We ran r²SCAN on Si: silicon with 2 Al and 1 As added, and 1 Si removed, in charge state +2, structure 5f7b4d and found that its energy change from the start is -0.09 eV.